VASP (PBEsol) run on Al-doped 4H-SiC (N_Al = 10^20.7 cm⁻³, T_growth = 1500 °C, anion share = 1) finished: log10 of the hole concentration in cm⁻³ = 20.70, log10 of the compensating charge concentration in cm⁻³ = 17.83, dopant chemical potential relative to saturation = 0.556 eV
r2SCAN+rVV10 run on Ti9Al5N5 (P3m1), (0001) surface finished: surface energy = 1.25 J m-2